Calculated properties

Compound & System & Method & Remark & Quadrupole coupling C_Q of ⁷¹Ga [MHz] & Field-gradient asymmetry η \\
\hline
InGaZnO$_{4}$ (amorphous, low density, 5.24 g/cm³) & Ga atom (neighbours O at 1.88, 1.90 and 1.92 Å; H at 1.58 Å; nearest metal In at 3.05 Å; 1.58 Å from the defect) at an O vacancy holding one H (charge +1; as H on metal; the missing O was bonded to 2 Ga and 1 Zn; nearest metals Ga at 1.8 Å, Ga at 2.1 Å, Zn at 2.7 Å, In at 3.6 Å and In at 3.9 Å) & r²SCAN & such values missed their lab check; a learned potential made the glass & -23.6 & 0.82 \\